Calculated properties

CH3CH2CH2CH adsorbed on Ir(100) was studied in optB88-vdW//rev-vdW-DF2 (remark: the same calculation in rev-vdW-DF2 missed its lab check), where its ΔE_form (ref. CH4(g) and H2(g)) equals 1.87 eV.